NbTiN2 (space group P4/mmm, #123)
functional: DFT (PBE)
density of states within about 0.2 eV of the Fermi level: 0.467 states/eV per atom

WTaSe2Te2 (space group P-6m2, #187)
functional: rev-vdW-DF2
density of states within about 0.2 eV of the Fermi level: 0.556 states/eV per atom

Au2Na4CTe (space group Amm2, #38), cell parameters taken from Na4Au2CSe
functional: PW91
remark: doubtful
density of states within about 0.2 eV of the Fermi level: 0.059 states/eV per atom

TaMoGeSi3 (space group Amm2)
functional: DFT (PBE)
density of states within about 0.2 eV of the Fermi level: 0.264 states/eV per atom

ReNbS2Se2 (space group P-6m2, #187)
functional: r²SCAN+rVV10
density of states within about 0.2 eV of the Fermi level: 0.677 states/eV per atom

Nb2Hf3C5 (space group R-3m, #166), 5 GPa
functional: LAK
density of states within about 0.2 eV of the Fermi level: 0.263 states/eV per atom

MgCu4Sn (space group F-43m), +2% uniaxial strain along [110], other dimensions held
functional: DFT (LDA)
density of states within about 0.2 eV of the Fermi level: 0.150 states/eV per atom

famatinite-type Cu3AsSe4, (001) in-plane biaxial strain of +1%
functional: DFT (r2SCAN)
density of states within about 0.2 eV of the Fermi level: 0.263 states/eV per atom
energy relative to the unstrained cell: 0.920 meV/atom
mean in-plane stress, positive in tension: 0.720 GPa

NiCoW2 (space group Pmmm, #47), cell parameters taken from W2PtNi
functional: DFT (PBE)
density of states within about 0.2 eV of the Fermi level: 0.882 states/eV per atom
mean Fermi velocity: 3.353 10⁵ m/s

nickeline (NiAs), (0001) in-plane biaxial strain of -1.6%
functional: RPBE+SOC
density of states within about 0.2 eV of the Fermi level: 0.541 states/eV per atom

TaSiC2 (space group P3m1)
functional: DFT (PBEsol)
density of states within about 0.2 eV of the Fermi level: 0.282 states/eV per atom

VTiO4 (space group Cmmm, #65), (010) in-plane biaxial strain of -0.5%
functional: DFT (PBE)
density of states within about 0.2 eV of the Fermi level: 0.445 states/eV per atom
spin polarisation near the Fermi level: 99.66 %
largest spin moment on one atom: 1.052 μB

GaTi2 (space group P6_3/mmc, #194), ε_[11-20] = +1%, uniaxial
functional: DFT (LDA)
density of states within about 0.2 eV of the Fermi level: 1.223 states/eV per atom

Nb2Hf2ZrN5 (space group Imm2, #44)
functional: DFT (LDA)
density of states within about 0.2 eV of the Fermi level: 0.396 states/eV per atom

Cu
functional: DFT (PBEsol)
density of states within about 0.2 eV of the Fermi level: 0.297 states/eV per atom
mean Fermi velocity: 10.96 10⁵ m/s
shear modulus (Hill average): 58.65 GPa
Young's modulus (Hill average): 157.3 GPa
elastic constant C11: 204.8 GPa
elastic constant C44: 91.83 GPa
experiment: shear modulus 44 GPa (approximate), Young's modulus 129.8 GPa (fcc), C11 168.4 GPa (cubic, single crystal, 298 K), C44 75.4 GPa (cubic, single crystal, 298 K)

Heusler SnCuNi2, +2.4% [111] uniaxial strain, lateral dimensions fixed
functional: DFT (PBE)
density of states within about 0.2 eV of the Fermi level: 0.579 states/eV per atom
mean Fermi velocity: 5.886 10⁵ m/s
energy relative to the unstrained cell: 5.613 meV/atom
uniaxial stress, positive in tension: 5.470 GPa

ScBN2 (space group C2/m, #12)
functional: DFT (LDA)
density of states within about 0.2 eV of the Fermi level: 0.136 states/eV per atom

TlRbTe2 (space group P6_3/mmc, #194)
functional: DFT (PBE)
remark: doubtful
density of states within about 0.2 eV of the Fermi level: 0.269 states/eV per atom

AgHf2 (space group I4/mmm, #139)
functional: DFT (PBE)
density of states within about 0.2 eV of the Fermi level: 0.419 states/eV per atom
mean Fermi velocity: 4.528 10⁵ m/s

Al4PtCoRh2 (space group Cmmm, #65)
functional: r²SCAN+rVV10
density of states within about 0.2 eV of the Fermi level: 0.267 states/eV per atom
spin polarisation near the Fermi level: 41.28 %
largest spin moment on one atom: 1.214 μB

Ru2CaPAs (space group I4mm, #107), cell parameters taken from CaFe2PAs
functional: TPSS
density of states within about 0.2 eV of the Fermi level: 0.434 states/eV per atom

Pb2Zn2Ca (space group P4/nmm, #129)
functional: DFT (r2SCAN)
density of states within about 0.2 eV of the Fermi level: 0.252 states/eV per atom

PbSi3C2Ge2 (space group Cmm2, #35), ε_[001] = -3%, uniaxial
functional: revPBE
density of states within about 0.2 eV of the Fermi level: 0.267 states/eV per atom

AlRuAuIr (space group Pmmm, #47), 9 GPa
functional: DFT (PBE)
density of states within about 0.2 eV of the Fermi level: 0.768 states/eV per atom
mean Fermi velocity: 4.146 10⁵ m/s

MoNbN2 (space group Imm2, #44), (001) in-plane biaxial strain of +1.5%
functional: DFT (PBEsol)
density of states within about 0.2 eV of the Fermi level: 0.362 states/eV per atom
energy relative to the unstrained cell: 10.73 meV/atom
mean in-plane stress, positive in tension: 11.13 GPa

Re2Nb (space group I4/mmm, #139)
functional: DFT (PBE)
density of states within about 0.2 eV of the Fermi level: 0.799 states/eV per atom
shear modulus (Hill average): 131.7 GPa
Young's modulus (Hill average): 343.6 GPa
elastic constant C11: 456.2 GPa
elastic constant C12: 217.8 GPa
elastic constant C13: 208.9 GPa

tetragonal CsO2, (001) in-plane biaxial strain of -1%
functional: DFT (PBEsol)
density of states within about 0.2 eV of the Fermi level: 2.170 states/eV per atom
mean Fermi velocity: 1.039 10⁵ m/s
energy relative to the unstrained cell: 0.864 meV/atom
mean in-plane stress, positive in tension: -0.603 GPa

β′-RuNb, ε_[110] = +2.4%, uniaxial
functional: DFT (r2SCAN)
density of states within about 0.2 eV of the Fermi level: 1.071 states/eV per atom
mean Fermi velocity: 4.866 10⁵ m/s

bcc Fe (space group Im-3m)
functional: DFT (PBE)
density of states within about 0.2 eV of the Fermi level: 1.008 states/eV per atom
mean Fermi velocity: 3.756 10⁵ m/s
spin polarisation near the Fermi level: 41.47 %
largest spin moment on one atom: 2.310 μB
experiment: ordered moment 2.22 μB (bcc, for Fe, polarised neutron diffraction)

NbHfCN (space group R3m, #160), (0001) in-plane biaxial strain of +4.5%
functional: PW91
density of states within about 0.2 eV of the Fermi level: 0.365 states/eV per atom
mean Fermi velocity: 6.407 10⁵ m/s

Sc2InB2N5 (space group Immm)
functional: DFT (r2SCAN)
density of states within about 0.2 eV of the Fermi level: 0.087 states/eV per atom

MoSnS3Se (space group Pm)
functional: DFT (r2SCAN)
density of states within about 0.2 eV of the Fermi level: 0.311 states/eV per atom